formula & space group & functional & modulus of rigidity (Hill average) [GPa] & Young's modulus E in the Hill approximation [GPa] & highest Gamma-point phonon wavenumber of the calculated cell [cm⁻¹] & Poisson's ratio (Hill) & longitudinal sound velocity v$_l$ (polycrystalline) [km s⁻¹] & S-wave velocity of the polycrystalline material [km s⁻¹] \\
\hline
CoPd$_4$Pt$_4$ & Cm & EAM (force field) & 70.33 & 194.1 & 207.9 & 0.380 & 4.726 & 2.078 \\